DFT results

The (100) surface of IrGaO4 (No. 65) (slab: large) was studied in learned potential, on a structure that it relaxed and DFT didn't, where its oxygen adsorption energy predicted by a machine-learning interatomic potential on a structure optimised by the potential rather than by DFT equals 3.70 eV.

The (15-3) surface of Na5Ta12N20 (C2/m) was studied in learned potential, on a structure that it relaxed and DFT didn't, where its oxygen adsorption energy predicted by a machine-learning interatomic potential on a structure optimised by the potential rather than by DFT equals -1.13 eV.

The (001) surface of Pt4Fe5 (No. 12) (slab: large) was studied in learned potential, on a structure that it relaxed and DFT didn't, where its oxygen adsorption energy predicted by a machine-learning interatomic potential on a structure optimised by the potential rather than by DFT equals 1.18 eV.

Within learned potential, on a structure that it relaxed and DFT didn't, the (100) surface of Mn11Ge8 (No. 62) (slab: large) is found to have an oxygen adsorption energy predicted by a machine-learning interatomic potential on a structure optimised by the potential rather than by DFT of -0.72 eV.